Calculated properties

Boltzmann equation in PET-MAD, on a structure that the potential relaxed and DFT didn't predicts that cubic Rh4GaLiO8 [F-43m, no. 216] (temperature: 300) has an orientationally averaged κ_ph at T = 300 K from the BTE with MLIP force constants of 46.20 W/m-K, a largest eigenvalue of the κ_l tensor at 300 K (MLIP + BTE) of 46.20 W/m-K, a Boltzmann-transport lattice thermal conductivity κ_l along the poorest-conducting direction at 300 K from a machine-learned force field of 46.2 W/m-K, a κ_ph anisotropy ratio (max/min, 300 K, MLFF + BTE) of 1.00, a MLIP-BTE average κ_lat at 300 K with no isotope scattering of 46.46 W/m-K and a mean relative phonon linewidth at 300 K (BTE, machine-learning potential) of 0.6 %. HSE06+D3 predicts that trigonal GeAsH [P3m1, no. 156] has a computed smallest direct band-gap energy E_g,dir of 2.36 eV and a density ρ of 4.33 g/cm^3. DFT (r2SCAN) gives monoclinic H5O2F [C2, no. 5] a cell volume per atom of 8.6 Å³/atom. DFT (PBEsol) predicts that CaDyS2 [Fd-3m] (wavelength: 555, thickness: 200) has a minimum plasma energy over polarizations of 4.64 eV, a middle principal plasma frequency normalised by the highest of 1, an optical transmission window width above the lowest-energy plasmon of 1.21 eV, a power reflection coefficient at 555 nm of 5 %, a localized surface plasmon resonance quality factor −ε_1/ε_2 at 555 nm of 0.00 and a L* of 38. DFT (PBEsol) gives rhombohedral AlIr2Y [R-3m, no. 166] a density ρ of 12.20 g/cm^3 and a DOS at the Fermi level of 0.48 per eV per atom. r2SCAN+rVV10 gives Ag2PtBr6 [C2/m] a net magnetization of 0.00 Bohr magnetons per atom. DFT (r2SCAN) gives orthorhombic AlHF4 [Cccm, no. 66] a density ρ of 2.81 g/cm^3, an energy relative to competing phases of 31 meV/atom and an atomisation energy per atom of 4.67 eV/atom. DFT (r2SCAN) gives orthorhombic TlC2N3 [Cmcm, no. 63] a clamped-ion dielectric permittivity ε(∞) of 3.90. r2SCAN+rVV10 predicts that orthorhombic YTe2S [Cmcm, no. 63] has a hyperbolic bandwidth of 2.23 eV, a C* (CIE L*C*h) of 15, a L* of 81, a colour coordinate a* of 8, a CIE b* of 13 and a minimum plasma energy over polarizations of 0.30 eV. hybrid DFT (HSE06) gives trigonal AsTeI [P3m1, no. 156] a computed smallest direct band-gap energy E_g,dir of 1.46 eV. r2SCAN+rVV10 gives In3AlSe6 [Pm] a cell volume per atom of 26.4 Å³/atom. Boltzmann equation in r2SCAN gives tetragonal AlInMgS4 [I-4, no. 82] an average κ_L at 300 K (BTE, r2SCAN) of 7.96 W/m-K and a mean relative spectral width of the phonon modes at 300 K from Boltzmann transport theory at the r²SCAN level of 1.1 %. DFT (r2SCAN) predicts that hexagonal BiCuSr [P6_3/mmc, no. 194] has a net magnetization of 0.00 Bohr magnetons per atom. r2SCAN with the coupling to phonons predicts that orthorhombic Ir2GeSi [Pmc2_1, no. 26] has a Sommerfeld constant γ from r2SCAN of 14.96 mJ/(mol K²). a learned potential, quasi-harmonic to first order, on a structure that the potential relaxed and DFT didn't predicts that monoclinic MnNiLi2O4 [P2/m, no. 10] has an average linear thermal expansion coefficient at 300 K (machine-learning potential) of 15.2 ppm/K, an average coefficient of linear thermal expansion between 300 and 1000 K from a machine-learned interatomic potential of 17.8 ppm/K, a thermodynamic Grüneisen parameter at 300 K computed with a machine-learned interatomic potential of 1.61 and a constant-volume temperature derivative of pressure at 300 K from a machine-learned force field of 5.87 MPa/K. DFT (r2SCAN) predicts that monoclinic Zn3Ni2Y4 [P2/m, no. 10] has a net magnetization of 0.00 Bohr magnetons per atom.